With r²SCAN+rVV10, we obtain for Tl₃Ce₂YSe₆ (C2/m, #12) a site-projected magnetic moment of Ce of 1.01 μB.
With r²SCAN+U, we obtain for Na₂Ni₇O₁₄ (P1̄, #2) a net magnetization of 0.0 μB per atom.
Calculations on SrPb₂CdCl₈ (P2/m, #10) with r²SCAN+SOC yield a valence-band spin-splitting energy of 0.00 meV, a valence-band spin-splitting coefficient α of 0.00 eV Å, a conduction-band spin splitting of 0.00 meV and a spin-splitting coefficient α for conduction electrons of 0.00 eV Å.
With DFT-r2SCAN, we obtain for TaCo₄Rh (F4̄3m, #216) a formation energy of -0.2 eV per atom.
With r²SCAN shifted to the HSE06 gap, we obtain for KNa₂CuF₈ (P1̄, #2) a n(0) of 1.81, an ε_∞ of 3.27, a birefringence in the long-wavelength limit of 0.344, an optical birefringence at 589 nm of 1.788, a direct optical absorption onset E_onset at 1 μm⁻¹ of 1.99 eV and a calculated optical absorption onset relative to E_g of 0.01 eV.
With r²SCAN+rVV10, we obtain for CoIn₂Te₄ (I4̄2m, #121) a maximum sphere-projected spin moment of 2.30 μB.
Calculations on Sc2C (P63/mmc) with DFT-r2SCAN yield a per-atom electron population of the occupied Sc(3d) states of 1.7, an occupied Sc 3d band centre relative to E_F of -1.92 eV, a per-atom electron population of the occupied C(2p) states of 3.5 and an occupied C 2p band centre relative to E_F of -2.44 eV.
Calculations on Pd2InGa2 (P-3m1) with DFT-r2SCAN yield a modulus of rigidity (G) of 34.3 GPa, a Young's modulus of 93.0 GPa, a Poisson ratio of 0.36, a crystallographic density D_x of 8.73 g/cm³, a K of 104 GPa and a Ranganathan–Ostoja-Starzewski anisotropy index of 0.84.
With DFT-r2SCAN, we obtain for Er₃O₂F₅ (Pnma, #62) a bulk modulus K of 121 GPa.
Calculations on LaNiRhB2C (I-4m2) with DFT-r2SCAN yield a reflectance dip wavelength of 620 nm and a R at the reflectance dip of 48 %.
Calculations on Zr₂TiSe₄ (C2/m, #12) with DFT-r2SCAN yield an elastic tensor component C46 of 12.5 GPa.
With DFT-r2SCAN, we obtain for UAl3 (Pm-3m) a d_NN(U–Al) of 3.03 Å.
Calculations on BaS₂ (I4/mcm, #140) with r²SCAN+rVV10 yield a Pugh's ratio B/G of 2.22, a longitudinal sound velocity of 4.37 km/s, a speed of sound (transverse waves) of 2.32 km/s, an average sound velocity of 2.59 km/s, a Θ_D of 256 K and a minimum lattice thermal conductivity of 0.55 W m⁻¹ K⁻¹.
Calculations on Pb9TiO11 (P4) with r²SCAN+rVV10 shifted to the HSE06 gap yield a refractive index at 589 nm (E ⊥ c) of 2.68 and an index of refraction for c-polarized light (589 nm) of 2.51.
Calculations on Zr₄CoGe (P4/mcc, #124) with DFT-r2SCAN yield a magnitude of the Co quadrupole coupling constant of 24.7 MHz, a highest Co NQR frequency of 5.30 MHz, a V_zz(Ge) of 13.5 ×10²¹ V/m², a η_Q(Ge) of 0.00, a magnitude of the Ge quadrupole coupling constant of 64.1 MHz and a highest Ge NQR frequency of 10.7 MHz.
With DFT-r2SCAN, we obtain for Ca₂YVO₆ (P2₁/c, #14) an elastic tensor component C11 of 247 GPa, an elastic tensor component C12 of 129 GPa, an elastic tensor component C13 of 90.5 GPa, an elastic tensor component C22 of 277 GPa, an elastic tensor component C23 of 87.8 GPa and an elastic tensor component C33 of 282 GPa.